crystal  symmetry  theory  formation enthalpy [eV atom⁻¹]
Ti-Ru-Al compound Ti2Ru3Al  Cmmm, No. 65  HSE06  -1.0